{"formula": "seventh transition state in the aqueous oxidation of the Si-Sn bond of SiF3-SnH3 (a cluster model of SiGeSn) by HO2⁻", "case": "3 further explicit waters, etchant at 1 mol/L, multistep oxidation; at this point: Sn-O forms, Si-Sn breaks, O-O breaks and 3 H transfers", "xc": "ωB97M-V/SMD//B3LYP-D4", "Si(central)–Sn(leaving) Wiberg index": 0.58, "IAO-derived charge of the silicon center [e]": 1.74, "net atomic charge of the leaving Sn from IAO population analysis [e]": 0.30}